Calculated properties

Formula & Symmetry & Method & Result \\
\hline
MoCuF$_6$ & I4/mmm & r²SCAN+U shifted to the HSE06 gap & refractive index at 589 nm (across c) 1.64; refractive index at 589 nm (along c) 1.52 \\
GaInNiO$_4$ & Imma & r²SCAN+U & net moment 0.0 μB per atom \\
Nb$_8$La$_3$O$_{24}$ & C2/m & DFT (r2SCAN) & energy of formation -3.1 eV per atom \\
TiZr$_4$HfSi$_4$ & P4/m & DFT (r2SCAN) & nearest neighbours (Si–Si) 2.45 Å; nearest neighbours (Zr–Si) 2.73 Å; nearest neighbours (Ti–Si) 2.75 Å; nearest neighbours (Hf–Si) 2.77 Å \\
CsBa2Fe2F11 & I4/mmm & hybrid DFT (HSE06) & computed least direct gap 5.15 eV \\
MgZr5Rh6 & Immm & DFT (r2SCAN) & interband ε2 (0.5 eV) 89; interband ε2 (0.75 eV) 41; interband ε2 (1 eV) 23; interband ε2 (1.25 eV) 20; interband ε2 (1.5 eV) 17; interband ε2 (2 eV) 11 \\
LiCaGa4 & P-6m2 & DFT (r2SCAN) & nearest neighbours (Ga–Ga) 2.55 Å; nearest neighbours (Li–Ga) 2.83 Å; nearest neighbours (Ca–Ga) 3.02 Å \\
SiTe$_2$ (silicon ditelluride) & Ibam & r²SCAN with spin–orbit coupling & r2SCAN gap with the coupling 0.25 eV \\
warwickite MgGaO$_4$B & - & DFT (r2SCAN) & quadrupole coupling size (Ga) 20.1 MHz; highest NQR line (Ga) 10.3 MHz; field gradient Vzz (B) 2.83 ×10²¹ V/m²; field gradient's asymmetry (B) 0.34; quadrupole coupling size (B) 2.78 MHz; highest NQR line (B) 1.41 MHz \\
Al$_8$Cr$_4$Ho & I4/mmm & DFT (r2SCAN) & mean Bader basin volume (Ho) 17.0 Å³; mean Bader basin volume (Cr) 16.8 Å³; mean Bader basin volume (Al) 15.7 Å³ \\
Ga$_3$Nb$_2$ & P4/m & DFT (r2SCAN) & resistivity times mean free path along worst axis 19.5 ×10⁻¹⁶ Ω m² \\
Ru$_2$Sc$_7$Te$_2$ & Imm2 & DFT (r2SCAN) & mean Bader charge (Sc) 1.36 e; mean Bader charge (Ru) -3.15 e; mean Bader charge (Te) -1.63 e \\
Rh$_2$TaTi & P4/mmm & DFT (r2SCAN) & states at Fermi level with spin-orbit coupling 0.81 per eV per atom; cohesive energy with spin-orbit coupling 6.28 eV/atom \\
Cu$_3$Ca$_4$Sb$_8$ & P$\bar{4}$m2 & r²SCAN+rVV10 & mean Bader basin volume (Ca) 14.3 Å³; mean Bader basin volume (Cu) 15.8 Å³; mean Bader basin volume (Sb) 33.6 Å³ \\
GaY$_6$As$_2$Se$_3$ & C2/m & DFT (r2SCAN) & wavelength (dip in reflectance) 560 nm; reflectance (dip in reflectance) 26 % \\
La2PuS5 & Pnma & DFT (r2SCAN) & energy of formation -2.3 eV per atom \\